According to r²SCAN+rVV10, Cs6TeBr4 (space group Cmcm) has a theoretical lowest direct bandgap of 2.02 eV and a theoretical band gap including spin-orbit coupling of 1.91 eV.
At the r²SCAN+rVV10 shifted to the HSE06 gap level, C2H6BiN9OS (space group #2) shows a direct absorption edge (α = 1 μm⁻¹) of 3.88 eV, a theoretical absorption onset relative to the band gap of 0.15 eV, a direct absorption edge (α = 10 μm⁻¹) of 4.24 eV, a direct absorption coefficient at 589 nm of 0.00 per μm and an ideal solar conversion efficiency of a 0.5 micron thick PV cell without phonon-assisted absorption of 0.1 %.
At the r2SCAN level, Cs2RbRuF6 (space group #225) shows an avg. Bader vol. (Cs) of 35.8 Å^3, an avg. Bader vol. (Rb) of 23.1 Å^3, an avg. Bader vol. (Ru) of 12.1 Å^3 and an avg. Bader vol. (F) of 15.6 Å^3.
According to r²SCAN+rVV10, C10H8N2S2 (space group P21/c) has a Vzz at the N nucleus of -7.53 ×10²¹ V/m², an EFG asymmetry (N) of 0.04, an unsigned quadrupole coupling constant (QCC) of N of 3.72 MHz, a highest ν_NQR(N) of 2.83 MHz, a Vzz at the S nucleus of 16.4 ×10²¹ V/m² and an EFG asymmetry (S) of 0.81.
At the r2SCAN level, Ni4PtIn (space group #216) shows a magnetization of 0.27 T and a spin polarization at EF of -48 %.
At the r2SCAN level, BaZnGe (space group #194) shows a Drude plasma energy ħΩ_p of 1.85 eV, a root-mean-square Fermi velocity of 4.67 ×10⁵ m/s, an interconnect figure of merit ρλ of 70.7 ×10⁻¹⁶ Ω m², a lowest free-carrier plasma energy of 1.07 eV, a highest plasma frequency ωp in any direction of 2.13 eV and a ρλ along the most favorable axis of 55.1 ×10⁻¹⁶ Ω m².
According to r²SCAN+U, AlVW2O8 (space group #13) has a mh* at 21° from [101] of 2.6 m_0 and a hole mass 21° off the a-axis of 11 m_0.
At the r2SCAN level, Y4Ni3Cu (space group #25) shows a ħω_p (intraband, unscreened) of 3.95 eV, a lowest of the three principal unscreened plasma energies of 2.54 eV, a lowest volume plasmon energy Ep of 12.53 eV, a plasmonic quality factor −ε1/ε2 at 633 nm of 0.23, a solar absorptance of an opaque sample of 39 % and a T_vis of a 10 nm film of 27 %.